Si-C scission of SiF₃-CH₂NH₂ by HF₂⁻ in water, modelling a low-k film before or after plasma exposure, 3 additional explicit water molecules, 1 M etchant, associative mechanism
functional: LC-ωPBE-D3(BJ)/SMD//B3LYP-D4
remark: this method missed its lab check
Gibbs free energy barrier at 25 °C (largest rise from the reactants or any preceding minimum): 130.1 kJ/mol
log10 k (Eyring, per bond, k in s⁻¹, 25 °C, 1 M etchant): -10.0

aqueous cleavage of the Si-N bond of the silicon oxynitride cluster model Si(OSiH₃)₃-NHSiH₃ by HF with HCl, 1 M pre-complexed etchant, +3 explicit H2O, associative route
functional: ωB97M-V/C-PCM//B3LYP-D4
remark: this method missed its lab check; ωB97M-V's Si-N barriers are far below those from measured etch rates
Gibbs free energy barrier at 25 °C (largest rise from the reactants or any preceding minimum): 32.4 kJ/mol
decadic logarithm of the Eyring–Polanyi rate per bond in s⁻¹ at 25 °C with the pre-formed etchant complex at 1 mol dm⁻³: 7.1

aqueous-phase scission of the molybdenum–oxygen bond in MoO₂(OH)-OMoO₂OH (a molecular model for MoO₃) by the HF₂⁻ ion, extra explicit waters: 3, etchant: 1 M, path: new group binds to the metal first
functional: LC-ωPBE-D3(BJ)/SMD//B3LYP-D4
remark: this method missed its lab check; a lower path may exist; the metal has fewer neighbors than in many solids, so may react far more easily than its film; the metal may hold too few waters; ωB97M-V's barriers on metals are below measured ones; forms with a further bridge, which can be much lower, were left out
Gibbs free energy barrier at 25 °C (largest rise from the reactants or any preceding minimum): 25.4 kJ/mol
log10 k (Eyring, per bond, k in s⁻¹, 25 °C, 1 M etchant): 8.3

scission of the Si-N bond of Si(NH₂)₂(OH)-NHSiH₃ (a Si3N4 model cluster) by OH⁻ in aqueous solution, 2 additional explicit water molecules, 1 M etchant, associative pathway, not the lowest path found
functional: ωB97M-V/C-PCM//B3LYP-D4
remark: this method missed its lab check; ωB97M-V's Si-N barriers are far below those from measured etch rates
Gibbs free energy barrier at 25 °C (largest rise from the reactants or any preceding minimum): 60.6 kJ/mol